Computed values

LaGa3 [C2/m], (001) surface, 13.9 Å film
functional: r2SCAN+D4
surface energy γ: 1.16 J/m2

In$_{6}$P$_{2}$AsSb$_{3}$ [Pmm2], lead-for-indium substitution (site 6 of 6), 1/12 substitution
functional: PET-MAD-S 1.6 (machine-learned potential)
substitution energy E$_{sub}$: 1.06 eV